Compound, Symmetry, Case, observed, Functional, Remark, Result
Cu2CrSe4, I-42m, "neutral Cr-on-Cu antisite, 35-atom cell", -, r²SCAN+rVV10, -, net spin magnetic moment per cell 5 Bohr magnetons; largest on-site spin moment 3.056 Bohr magnetons
Pt4PdAu, P4/mmm, "neutral Au vacancy, 24-atom cell, from the pure elements", -, DFT (r2SCAN), -, E_form 0.86 eV
ScY2As2, #127, "neutral vacant scandium site, periodic cell with 30 atoms", -, HLE17, -, average DOS within approximately ±0.4 eV of the Fermi level 0.793 states/eV per atom
Ta5W4Cu, P4/mmm, -, -, PET-MAD-S 1.6 (machine-learned potential), -, formation energy -0.03 eV/atom
InNi2O4, #141, -, -, DFT (PBEsol), -, unit-cell edge length a 5.981 Å; cell length c 8.450 Å
BiLiO3, #161, -, -, DFT (r2SCAN), -, unit-cell edge length a 5.310 Å; cell length c 14.24 Å
ordered InP0.25Sb0.75, #8, -, -, DFT (PBEsol), -, volume per atom 32.1 Å^3/atom
AgPdV2S4, #164, "(11-20)-oriented surface, 4.7 Å slab", -, DFT (r2SCAN), -, calculated bandgap energy 0.00 eV
Bi2Sb4S4Te5, -, "germanium substituting for bismuth (next to 2 S and 4 Te) in a sheet, 1 of 4 replaced", -, HISS, doubtful, VBM depth below vacuum 5.57 eV
Ni2B, #62, "(001)-oriented surface, 12.5 Å slab", -, MS1, doubtful: it includes the strain energy of another functional's geometry, surface energy 2.43 J m⁻²
Sn2Cu, #225, "antimony substituting for tin, 1 of 16 replaced", -, DFT (PBEsol), doubtful, substitution energy 0.11 eV
PtSe2, C2/m, -, "PtSe2 (1T, P-3m1): band gap = 0.62 eV (film, bilayer, scanning tunneling spectroscopy)", r²SCAN+D3(BJ), doubtful: the gap is so narrow that the bands may be crossed or inverted, calculated bandgap energy 0.13 eV
PbLi2GeCl6, #146, "neutral germanium on the lithium site (site 2 of 2), 40-atom supercell, referenced to the pure elements", -, DFT (r2SCAN), -, E_form 5.25 eV
WSe3, Cmcm, -, -, hybrid DFT (HSE06), -, calculated bandgap energy 0.00 eV
Cs6OTe2, #225, "arsenic substituting for tellurium, 25% As doping", -, hybrid DFT (HSE06), "doubtful: differences from other cells or methods may come from unequal k-meshes, smearings or other settings", largest on-site spin moment 0.392 Bohr magnetons
HfV2O7, Pa-3, "Sc substituting for Hf, 1 in 4", -, r²SCAN+rVV10, -, net spin magnetic moment per cell 1 Bohr magnetons; largest on-site spin moment 0.078 Bohr magnetons
Mo4W3Nb4, -, "thin (110)-oriented layer, roughly 9 angstroms thick, using the ordered phase's crystallographic axes, outermost tungsten atoms replaced by cobalt", -, DFT (r2SCAN), -, total magnetic moment per atom 0.12 Bohr magnetons per atom
Cu4Ge2Te3Se3, P1, -, -, DFT (r2SCAN), -, formation energy -0.19 eV/atom
Ir2RhGa4, I4/mmm, "neutral Ga-on-Rh antisite, 28-atom cell, from the pure elements", -, MACE-MPA-0 (machine-learned potential), -, E_form 2.41 eV
In2AuBa8, #12, -, -, DFT (PBEsol), -, average DOS within approximately ±0.4 eV of the Fermi level 0.995 states/eV per atom
ordered Ta2.5Nb1.5N3, #12, -, -, rVV10, -, calculated bandgap energy 0.00 eV
AlAu2Hf3, #227, "cadmium substituting for gold, 1 of 8 replaced", -, MACE-MPA-0 (machine-learned potential), -, substitution energy 1.25 eV
chalcopyrite ZnGeP2, I-42d, "Cd substituting for Ge, 1 in 8", -, DFT (r2SCAN), -, unit-cell edge length a 5.435 Å; cell length c 10.91 Å; average bond length at the dopant site (4 nearest neighbors) 2.515 Å; relative change in volume per atom 1.259 %
CdBaP2O7, #2, "neutral vacant phosphorus site (site 1 of 2), 44-atom supercell, referenced to the pure elements", -, r²SCAN+D3(BJ), doubtful: it includes the strain energy of another functional's geometry, E_form 11.43 eV
Ru2Rh2Co3, R3m, "(11-20) surface, 3.9 Å film", -, DFT (r2SCAN), doubtful, average DOS within approximately ±0.2 eV of the Fermi level 1.098 states/eV per atom; spin polarization around the Fermi energy -34.04 %; largest on-site spin moment 2.230 Bohr magnetons
Ta2TiZrN4, #25, "lead substituting for titanium, 1 of 4 replaced", -, r²SCAN+SOC, -, average DOS within approximately ±0.4 eV of the Fermi level 0.352 states/eV per atom
ZnNi4U, #216, "copper substituting for zinc, 1 of 4 replaced", -, hybrid DFT (HSE06), -, substitution energy 0.27 eV
IrPTe, #198, "(001)-oriented surface, 9.0 Å slab", -, HISS, -, electron affinity χ 4.47 eV
InAuHf, #63, "zinc substituting for gold, 1 of 10 replaced", -, DFT (r2SCAN), -, substitution energy 1.03 eV
TiAgScS4, #74, "antimony substituting for titanium, 1 of 4 replaced", -, r²SCAN+D3(BJ)-ATM, doubtful, net spin magnetic moment per cell 0.239 Bohr magnetons; largest on-site spin moment 0.056 Bohr magnetons
NbW3, Fm-3m, "neutral Nb-on-W antisite (next to 4 Nb and 4 W), 32-atom cell", -, DFT (r2SCAN), -, average DOS within approximately ±0.4 eV of the Fermi level 0.411 states/eV per atom
PtFeO3, #65, -, -, DFT (PBEsol), -, formation energy -0.80 eV/atom